r2SCAN+rVV10 run on clean Ir(111), surface Ir atom (bonded to 9 Ir, and to Cl and Mo of the adsorbate; 0.1 Å above the adsorbate-free surface's top heavy atom) beside the adsorbed product of the step MoCl4* → MoCl3* + Cl* (earlier: MoCl5 dissociates at its bond to Cl), θ = 0.98 nm⁻² (remark: the product may have lower forms) finished: shortest bond length Ir-Ir = 2.67 Å, longest bond length Ir-Ir = 2.83 Å, bond length Ir-Cl (to the adsorbate) = 2.37 Å, bond length Ir-Mo (to the adsorbate) = 3.02 Å